scattering in proportion to the density of states in r²SCAN run on kesterite Cu2ZnSiTe4, temperature: 600, doping: 20 finished: n-type Seebeck coefficient S (n = 10²⁰ cm⁻³, T = 600 K, scattering rate ∝ DOS) = -62 uV/K, Seebeck coefficient at 600 K and a hole concentration of 10²⁰ cm⁻³ (scattering rate proportional to the DOS) = 178 uV/K
Boltzmann transport with scattering in proportion to the density of states (r²SCAN's bands fitted to HSE06's, with spin-orbit coupling) run on Li4SrP2 (No. 194), temperature: 600, bands: hse06, doping: 20 finished: n-type Seebeck coefficient S (n = 10²⁰ cm⁻³, T = 600 K, scattering rate ∝ DOS) = -195 uV/K, Seebeck coefficient at 600 K and a hole concentration of 10²⁰ cm⁻³ (scattering rate proportional to the DOS) = 171 uV/K
scattering in proportion to the density of states in r²SCAN with spin-orbit coupling run on InGeTe (P-3m1), temperature: 600, doping: 20 finished: n-type Seebeck coefficient S (n = 10²⁰ cm⁻³, T = 600 K, scattering rate ∝ DOS) = 6 uV/K, Seebeck coefficient at 600 K and a hole concentration of 10²⁰ cm⁻³ (scattering rate proportional to the DOS) = 33 uV/K
Boltzmann transport with scattering in proportion to the density of states (r²SCAN's bands fitted to HSE06's, with spin-orbit coupling) run on LiH (No. 194), temperature: 600, bands: hse06, doping: 20 finished: n-type Seebeck coefficient S (n = 10²⁰ cm⁻³, T = 600 K, scattering rate ∝ DOS) = -182 uV/K, Seebeck coefficient at 600 K and a hole concentration of 10²⁰ cm⁻³ (scattering rate proportional to the DOS) = 296 uV/K
scattering in proportion to the density of states in r²SCAN with spin-orbit coupling run on Cu2MgHfSe4 (No. 6), temperature: 600, doping: 20 finished: n-type Seebeck coefficient S (n = 10²⁰ cm⁻³, T = 600 K, scattering rate ∝ DOS) = -246 uV/K, Seebeck coefficient at 600 K and a hole concentration of 10²⁰ cm⁻³ (scattering rate proportional to the DOS) = 163 uV/K
scattering in proportion to the density of states in r²SCAN run on stannite Cu2CdSiTe4 (I-42m), temperature: 600, doping: 20 finished: n-type Seebeck coefficient S (n = 10²⁰ cm⁻³, T = 600 K, scattering rate ∝ DOS) = -61 uV/K, Seebeck coefficient at 600 K and a hole concentration of 10²⁰ cm⁻³ (scattering rate proportional to the DOS) = 188 uV/K
scattering in proportion to the density of states in r²SCAN with spin-orbit coupling run on UOBr4 (No. 87), temperature: 600, doping: 20 finished: n-type Seebeck coefficient S (n = 10²⁰ cm⁻³, T = 600 K, scattering rate ∝ DOS) = -415 uV/K, Seebeck coefficient at 600 K and a hole concentration of 10²⁰ cm⁻³ (scattering rate proportional to the DOS) = 292 uV/K
Boltzmann transport with scattering in proportion to the density of states (r²SCAN's bands fitted to HSE06's, with spin-orbit coupling) run on Y2GeCl2 (No. 166), temperature: 600, bands: hse06, doping: 20 finished: n-type Seebeck coefficient S (n = 10²⁰ cm⁻³, T = 600 K, scattering rate ∝ DOS) = -222 uV/K, Seebeck coefficient at 600 K and a hole concentration of 10²⁰ cm⁻³ (scattering rate proportional to the DOS) = 186 uV/K
scattering in proportion to the density of states in r²SCAN with spin-orbit coupling run on NaCdSb (Pnma), temperature: 600, doping: 20 finished: n-type Seebeck coefficient S (n = 10²⁰ cm⁻³, T = 600 K, scattering rate ∝ DOS) = -40 uV/K, Seebeck coefficient at 600 K and a hole concentration of 10²⁰ cm⁻³ (scattering rate proportional to the DOS) = 101 uV/K
Boltzmann transport with scattering in proportion to the density of states (r²SCAN's bands fitted to HSE06's, with spin-orbit coupling) run on Li4CaAs2 (No. 194), temperature: 600, bands: hse06, doping: 20 finished: n-type Seebeck coefficient S (n = 10²⁰ cm⁻³, T = 600 K, scattering rate ∝ DOS) = -233 uV/K, Seebeck coefficient at 600 K and a hole concentration of 10²⁰ cm⁻³ (scattering rate proportional to the DOS) = 77 uV/K
Boltzmann transport with scattering in proportion to the density of states (r²SCAN's bands fitted to HSE06's, with spin-orbit coupling) run on KLi2Cu3As2 (R-3m), temperature: 600, bands: hse06, doping: 20 finished: n-type Seebeck coefficient S (n = 10²⁰ cm⁻³, T = 600 K, scattering rate ∝ DOS) = -166 uV/K, Seebeck coefficient at 600 K and a hole concentration of 10²⁰ cm⁻³ (scattering rate proportional to the DOS) = 58 uV/K